Simulation summary

formula & space group & system & method & remark & result \\
\hline
Sc$_{4}$La$_{4}$PSe$_{10}$Br & P1 & - & DFT-r2SCAN & - & density 5.23 g/cm³; energy above competing phases 52 meV/atom; cohesive energy 5.19 eV/atom \\
Bi$_{2}$O$_{8}$Se$_{2}$ & C2/c & - & r²SCAN+rVV10, quasi-harmonic to first order & - & mean linear thermal expansion at 300 K by r2SCAN 16.2 10⁻⁶/K; mean linear thermal expansion from 300 to 1000 K by r2SCAN 17.2 10⁻⁶/K; mean Grüneisen parameter at 300 K by r2SCAN 1.02; thermal pressure coefficient at 300 K by r2SCAN 2.28 MPa/K \\
Pa$_{2}$BiK$_{3}$O$_{9}$ & Cmmm & (001) slab & DFT-r2SCAN & - & surface energy 0.96 J/m² \\
lutetium nickel arsenide (LuNi4As2) & P4_2/mnm & - & DFT-r2SCAN & - & shear modulus 68 GPa; Young's modulus 179 GPa \\
Ta$_{2}$Sc$_{5}$C$_{6}$Br & R-3m & face: (0 1 14) & DFT-r2SCAN & - & share of the equilibrium shape on its main form of face 66 %; elongation of the equilibrium shape 1; sphericity of the equilibrium shape 0.61; formation energy of a 5 nm particle -0.784 eV per atom; share of the equilibrium shape on {0 1 14} 34 % \\
Al$_{7}$ZnAs$_{8}$ & F-43m & - & DFT-r2SCAN & - & net magnetic moment 0.00 μB per atom \\
Zn$_{3}$HgSe$_{4}$ & P-43m & - & r²SCAN+rVV10 & - & net magnetic moment 0.00 μB per atom \\
Zn$_{4}$Pt$_{3}$Ni & P2/m & - & DFT-r2SCAN & - & formation energy -0.52 eV per atom \\
Bi$_{2}$LiNaSe$_{4}$ & R-3m & - & DFT-HSE06 & - & theoretical band gap 1.63 eV \\
Mn3FeCo4 & P4/mmm & (104) surface & DFT-r2SCAN & - & surface energy 2.48 J/m² \\
CrAlSm$_{2}$O$_{6}$ & P2$_{1}$/c & - & r²SCAN+U & - & volume 10.9 Å³ per atom \\
breithauptite (nickel antimonide) & - & slab: large & DFT-r2SCAN & - & adsorption energy of H by r2SCAN -0.30 eV; adsorption energy of CH3 by r2SCAN 0.90 eV; adsorption energy of H less that of CH3 by r2SCAN -1.20 eV \\
Sn$_{10}$Sr$_{7}$As$_{12}$ & P2/m & - & r²SCAN+rVV10 & - & shear modulus 33 GPa; Young's modulus 80 GPa \\
NbHf$_{6}$GdO$_{16}$ & P1 & - & DFT-HSE06 & - & theoretical band gap 4.85 eV \\
Ti2W2C3 & Cmmm & - & DFT-PBEsol & - & net magnetic moment 0.00 μB per atom \\
La2WO6 & P212121 & (102) surface, against: GaAs & band alignment (HSE06, as a correction to r²SCAN) & about 0.5 eV less on a face of like energy & barrier for electrons from GaAs by HSE06 1.95 eV \\